First-principles data

When the Na–Nb pair (neutral atoms, isolated) (pair energy minus the sum of the isolated-atom energies, lowest state found) is calculated with scalar-relativistic CCSD(T) (remark: not checked against measurements), the energy relative to the separated atoms at R = 0.25 Å is 5301.7 eV, the energy relative to the separated atoms at R = 0.3 Å is 3452.6 eV, the energy relative to the separated atoms at R = 0.35 Å is 2358.8 eV, the energy relative to the separated atoms at R = 0.4 Å is 1682.9 eV, the energy relative to the separated atoms at R = 0.45 Å is 1240.0 eV and the energy relative to the separated atoms at R = 0.5 Å is 924.2 eV.

When the Be–Ti pair (neutral atoms, isolated) (pair energy minus the sum of the isolated-atom energies, lowest state found) is calculated with scalar-relativistic ωB97M-V (remark: not checked against measurements), the energy relative to the separated atoms at R = 2.2 Å is 0.124 eV.

When the Sc–W pair (neutral atoms, isolated) (pair energy minus the sum of the isolated-atom energies, lowest state found) is calculated with scalar-relativistic CCSD(T) (remark: not checked against measurements; lacks spin-orbit coupling, which matters here), the energy relative to the separated atoms at R = 1.6 Å is 4.956 eV.

When an isolated pair of neutral Br and Bi atoms (lowest electronic state found, relative to the separate atoms) is calculated with scalar-relativistic ωB97M-V (remark: not checked against measurements; lacks spin-orbit coupling, which matters here), the energy relative to the separated atoms at R = 1.1 Å is 171.2 eV, the energy relative to the separated atoms at R = 1.2 Å is 113.4 eV, the energy relative to the separated atoms at R = 1.3 Å is 75.99 eV, the energy relative to the separated atoms at R = 1.4 Å is 50.97 eV, the energy relative to the separated atoms at R = 1.5 Å is 33.87 eV and the energy relative to the separated atoms at R = 1.6 Å is 22.04 eV.

When an isolated pair of neutral Br and W atoms (lowest electronic state found, relative to the separate atoms) is calculated with scalar-relativistic ωB97M-V (remark: not checked against measurements), the energy relative to the separated atoms at R = 0.8 Å is 530.7 eV, the energy relative to the separated atoms at R = 0.9 Å is 328.5 eV and the energy relative to the separated atoms at R = 1 Å is 207.7 eV.

When the Li–Tl pair (neutral atoms, isolated) (pair energy minus the sum of the isolated-atom energies, lowest state found) is calculated with scalar-relativistic Hartree-Fock (remark: not checked against measurements; lacks spin-orbit coupling, which matters here), the energy relative to the separated atoms at R = 0.7 Å is 152.5 eV, the energy relative to the separated atoms at R = 0.8 Å is 97.77 eV, the energy relative to the separated atoms at R = 0.9 Å is 63.35 eV, the energy relative to the separated atoms at R = 1 Å is 41.68 eV, the energy relative to the separated atoms at R = 1.1 Å is 28.00 eV and the energy relative to the separated atoms at R = 1.2 Å is 19.20 eV.

When an isolated pair of neutral V and I atoms (lowest electronic state found, relative to the separate atoms) is calculated with scalar-relativistic LDA (remark: not checked against measurements), the energy relative to the separated atoms at R = 0.3 Å is 7788.1 eV, the energy relative to the separated atoms at R = 0.35 Å is 5258.3 eV, the energy relative to the separated atoms at R = 0.4 Å is 3696.6 eV, the energy relative to the separated atoms at R = 0.45 Å is 2684.7 eV, the energy relative to the separated atoms at R = 0.5 Å is 1973.8 eV and the energy relative to the separated atoms at R = 0.6 Å is 1077.2 eV.

We ran scalar-relativistic MP2 on an isolated pair of neutral Li and Lu atoms (lowest electronic state found, relative to the separate atoms) (remark: not checked against measurements) and found that its energy relative to the separated atoms at R = 0.9 Å is 49.14 eV, its energy relative to the separated atoms at R = 1 Å is 32.41 eV, its energy relative to the separated atoms at R = 1.1 Å is 21.61 eV, its energy relative to the separated atoms at R = 1.2 Å is 14.63 eV, its energy relative to the separated atoms at R = 1.3 Å is 10.10 eV and its energy relative to the separated atoms at R = 1.4 Å is 7.151 eV.

When the Li–Ru pair (neutral atoms, isolated) (pair energy minus the sum of the isolated-atom energies, lowest state found) is calculated with scalar-relativistic PBE0 (remark: not checked against measurements), the energy relative to the separated atoms at R = 1.4 Å is 3.530 eV, the energy relative to the separated atoms at R = 1.5 Å is 2.225 eV, the energy relative to the separated atoms at R = 1.6 Å is 1.268 eV, the energy relative to the separated atoms at R = 1.8 Å is 0.016 eV and the energy relative to the separated atoms at R = 2 Å is -0.803 eV.

When the He–Fe pair (neutral atoms, isolated) (pair energy minus the sum of the isolated-atom energies, lowest state found) is calculated with scalar-relativistic Hartree-Fock (remark: not checked against measurements), the energy relative to the separated atoms at R = 0.05 Å is 10381.4 eV, the energy relative to the separated atoms at R = 0.07 Å is 6559.4 eV, the energy relative to the separated atoms at R = 0.1 Å is 3876.1 eV, the energy relative to the separated atoms at R = 0.125 Å is 2731.6 eV, the energy relative to the separated atoms at R = 0.15 Å is 2021.4 eV and the energy relative to the separated atoms at R = 0.2 Å is 1202.7 eV.

When an isolated pair of neutral Ag and Cs atoms (lowest electronic state found, relative to the separate atoms) is calculated with scalar-relativistic ωB97M-V (remark: not checked against measurements), the energy relative to the separated atoms at R = 2.4 Å is -0.078 eV and the energy relative to the separated atoms at R = 2.6 Å is -0.844 eV.

When the Pt–Au pair (neutral atoms, isolated) (pair energy minus the sum of the isolated-atom energies, lowest state found) is calculated with scalar-relativistic LDA (remark: not checked against measurements), the energy relative to the separated atoms at R = 0.45 Å is 8043.5 eV, the energy relative to the separated atoms at R = 0.5 Å is 5573.9 eV, the energy relative to the separated atoms at R = 0.6 Å is 2877.7 eV, the energy relative to the separated atoms at R = 0.7 Å is 1601.2 eV, the energy relative to the separated atoms at R = 0.8 Å is 928.3 eV and the energy relative to the separated atoms at R = 0.9 Å is 554.9 eV.

We ran scalar-relativistic ωB97M-V on the Cr–Zr pair (neutral atoms, isolated) (pair energy minus the sum of the isolated-atom energies, lowest state found) (remark: not checked against measurements) and found that its energy relative to the separated atoms at R = 0.6 Å is 902.4 eV, its energy relative to the separated atoms at R = 0.7 Å is 525.8 eV, its energy relative to the separated atoms at R = 0.8 Å is 299.0 eV, its energy relative to the separated atoms at R = 0.9 Å is 172.0 eV, its energy relative to the separated atoms at R = 1 Å is 101.0 eV and its energy relative to the separated atoms at R = 1.1 Å is 59.81 eV.

When the Na–P pair (neutral atoms, isolated) (pair energy minus the sum of the isolated-atom energies, lowest state found) is calculated with scalar-relativistic Hartree-Fock (remark: not checked against measurements), the energy relative to the separated atoms at R = 0.35 Å is 1093.8 eV, the energy relative to the separated atoms at R = 0.4 Å is 798.3 eV, the energy relative to the separated atoms at R = 0.45 Å is 608.3 eV, the energy relative to the separated atoms at R = 0.5 Å is 480.3 eV, the energy relative to the separated atoms at R = 0.6 Å is 281.7 eV and the energy relative to the separated atoms at R = 0.7 Å is 163.3 eV.

We ran scalar-relativistic MP2 on the Ar–Ca pair (neutral atoms, isolated) (pair energy minus the sum of the isolated-atom energies, lowest state found) (remark: not checked against measurements) and found that its energy relative to the separated atoms at R = 1.8 Å is 6.550 eV, its energy relative to the separated atoms at R = 2 Å is 3.289 eV, its energy relative to the separated atoms at R = 2.2 Å is 1.714 eV, its energy relative to the separated atoms at R = 2.4 Å is 0.963 eV, its energy relative to the separated atoms at R = 2.6 Å is 0.594 eV and its energy relative to the separated atoms at R = 2.8 Å is 0.393 eV.

When the Tc–W pair (neutral atoms, isolated) (pair energy minus the sum of the isolated-atom energies, lowest state found) is calculated with scalar-relativistic ωB97M-V (remark: not checked against measurements), the energy relative to the separated atoms at R = 0.35 Å is 10604.0 eV, the energy relative to the separated atoms at R = 0.4 Å is 7258.1 eV, the energy relative to the separated atoms at R = 0.45 Å is 5061.4 eV, the energy relative to the separated atoms at R = 0.5 Å is 3557.8 eV, the energy relative to the separated atoms at R = 0.6 Å is 1886.8 eV and the energy relative to the separated atoms at R = 0.7 Å is 1074.3 eV.

We ran scalar-relativistic r2SCAN on the Al–Mo pair (neutral atoms, isolated) (pair energy minus the sum of the isolated-atom energies, lowest state found) (remark: not checked against measurements) and found that its energy relative to the separated atoms at R = 0.5 Å is 1071.5 eV, its energy relative to the separated atoms at R = 0.6 Å is 599.8 eV, its energy relative to the separated atoms at R = 0.7 Å is 365.7 eV, its energy relative to the separated atoms at R = 0.8 Å is 236.6 eV, its energy relative to the separated atoms at R = 0.9 Å is 156.5 eV and its energy relative to the separated atoms at R = 1 Å is 102.8 eV.

We ran scalar-relativistic LDA on the O–Hg pair (neutral atoms, isolated) (pair energy minus the sum of the isolated-atom energies, lowest state found) (remark: not checked against measurements) and found that its energy relative to the separated atoms at R = 1.1 Å is 38.42 eV, its energy relative to the separated atoms at R = 1.2 Å is 21.75 eV, its energy relative to the separated atoms at R = 1.3 Å is 11.52 eV, its energy relative to the separated atoms at R = 1.4 Å is 5.380 eV, its energy relative to the separated atoms at R = 1.5 Å is 1.814 eV and its energy relative to the separated atoms at R = 1.6 Å is -0.143 eV.

When the Nb–Pd pair (neutral atoms, isolated) (pair energy minus the sum of the isolated-atom energies, lowest state found) is calculated with scalar-relativistic MP2 (remark: not checked against measurements), the energy relative to the separated atoms at R = 1.2 Å is 70.85 eV, the energy relative to the separated atoms at R = 1.3 Å is 42.41 eV, the energy relative to the separated atoms at R = 1.4 Å is 24.52 eV, the energy relative to the separated atoms at R = 1.5 Å is 13.29 eV, the energy relative to the separated atoms at R = 1.6 Å is 6.302 eV and the energy relative to the separated atoms at R = 1.8 Å is -0.556 eV.

We ran scalar-relativistic PBE0 on the C–Ni pair (neutral atoms, isolated) (pair energy minus the sum of the isolated-atom energies, lowest state found) (remark: not checked against measurements) and found that its energy relative to the separated atoms at R = 0.35 Å is 944.7 eV, its energy relative to the separated atoms at R = 0.4 Å is 675.8 eV, its energy relative to the separated atoms at R = 0.45 Å is 488.2 eV, its energy relative to the separated atoms at R = 0.5 Å is 351.8 eV, its energy relative to the separated atoms at R = 0.6 Å is 179.6 eV and its energy relative to the separated atoms at R = 0.7 Å is 93.82 eV.

When the Kr–In pair (neutral atoms, isolated) (pair energy minus the sum of the isolated-atom energies, lowest state found) is calculated with scalar-relativistic LDA (remark: not checked against measurements), the energy relative to the separated atoms at R = 2.2 Å is 2.186 eV, the energy relative to the separated atoms at R = 2.4 Å is 0.949 eV, the energy relative to the separated atoms at R = 2.6 Å is 0.340 eV, the energy relative to the separated atoms at R = 2.8 Å is 0.052 eV, the energy relative to the separated atoms at R = 3 Å is -0.071 eV and the energy relative to the separated atoms at R = 3.25 Å is -0.116 eV.

We ran scalar-relativistic CCSD(T) on the I–Ir pair (neutral atoms, isolated) (pair energy minus the sum of the isolated-atom energies, lowest state found) (remark: not checked against measurements) and found that its energy relative to the separated atoms at R = 1.1 Å is 212.1 eV.

When the Cl–As pair (neutral atoms, isolated) (pair energy minus the sum of the isolated-atom energies, lowest state found) is calculated with scalar-relativistic CCSD(T) (remark: not checked against measurements), the energy relative to the separated atoms at R = 1.5 Å is 7.634 eV, the energy relative to the separated atoms at R = 1.6 Å is 3.255 eV, the energy relative to the separated atoms at R = 1.8 Å is -1.201 eV and the energy relative to the separated atoms at R = 2 Å is -2.701 eV.

We ran scalar-relativistic CCSD(T) on the N–Xe pair (neutral atoms, isolated) (pair energy minus the sum of the isolated-atom energies, lowest state found) (remark: not checked against measurements) and found that its energy relative to the separated atoms at R = 3 Å is 0.121 eV and its energy relative to the separated atoms at R = 3.25 Å is 0.044 eV.